At the DD-PBE0 on HSE06 geometries level, a pair made of C at the O position and Al at the Hf position in ordered Hf0.5Zr0.5O2 (Pc) (polar orthorhombic phase, Hf and Zr in alternate (001) planes, charge 0, spin 1/2, on the O site with 2 Hf and 1 Zr at a mean 2.11 Å, about C1 symmetry, nucleus: Zr with 7 O at 2.09 to 2.26 Å, 3.15 Å from the atom with the most spin) shows a C_Q(⁹¹Zr) of -37.4 MHz and a Voronoi spin population of the atom of 0.009 electrons.
At the PBEsol on HSE06 geometries level, Tc at the Zr position in monoclinic zirconium dioxide (charge -1, spin 1, about C1 symmetry, nucleus: Zr with 7 O at 2.06 to 2.28 Å, 3.34 Å from the atom with the most spin) (remark: not checked against measurements) shows a C_Q(⁹¹Zr) of -27.2 MHz.